Calculated properties

trigonal zirconium platinum sulfide ZrPt3S8 [P-3m1] was studied in r2SCAN+rVV10, where its crystal density equals 6.589 g/cm3, its average nearest-neighbor distance equals 2.432 Å, its lattice parameter a equals 3.577 Å, its c-axis lattice parameter equals 21.22 Å and its average distance from the Zr site to its 6 nearest neighbors equals 2.546 Å.
triclinic ZnInGaTe2S2 [P1] was studied in PET-MAD-S 1.6 (machine-learned potential), where its formation enthalpy equals -0.7 eV per atom.
Within PET-OMAD-S (machine-learned potential), Al3PNSb [P3m1] is found to have a lowest optical phonon frequency at Γ (imaginary shown as negative) of 42.54 1/cm.
Within HSE, Ti2AlC MAX phase (remark: doubtful: it includes the strain energy of another functional's geometry) is found to have a formation enthalpy of -0.9 eV per atom.
Ag3AsO4 [P-43n] was studied in TPSS, where its DOS within ~0.4 eV of EF equals 0.324 states/eV per atom.
trigonal Nb6CN5 [P-3m1] was studied in PET-OMat-S (machine-learned potential), where its lowest optical phonon frequency at Γ (imaginary shown as negative) equals 86.14 1/cm.
rhombohedral indium aluminum antimonide In5AlSb6 [R3] was studied in SevenNet-0 (machine-learned potential), where its C44 equals 11.17 GPa, its VRH Poisson's ratio equals 0.354, its HV (empirical estimate) equals 1.878 GPa, its aggregate compressional wave velocity VP equals 3.255 km s⁻¹, its polycrystalline shear wave velocity equals 1.548 km s⁻¹ and its Debye temperature (elastic) equals 157.8 K.
EuGe2-type barium disilicide was studied in HSEsol, where its DOS within ~0.2 eV of EF equals 0.223 states/eV per atom and its Fermi velocity averaged over the Fermi surface equals 6.269 10⁵ m/s.
hexagonal Mn3Co intermetallic [P6_3/mmc] was studied in r²SCAN (remark: doubtful: a missing or small moment may come from starting with too little spin, or none), where its average volume per atom equals 10 A^3/atom.
Within r²SCAN, rhombohedral NiPd intermetallic [R-3m] (remark: doubtful: the result may have an error that comes from the set-up or the analysis) is found to have a lowest optical phonon frequency at Γ (imaginary shown as negative) of -74.95 1/cm.
Within LDA, orthorhombic carbon subsulfide [Cmce] (remark: doubtful: it relaxed to a cell whose proportions differ from the given one's by over 8%) is found to have a calculated minimum direct band gap of 1.325 eV.
orthorhombic rubidium silver gallium fluoride RbAgGaF5 [Pmmm] was studied in HSE, where its calculated VBM–CBM gap equals 5.1 eV.